At the LDA level, C$_{6}$H$_{14}$S$_{5}$ (C2, #5) (under 3 GPa) shows a hole mass (harmonic mean over directions) of 1.167 m_e.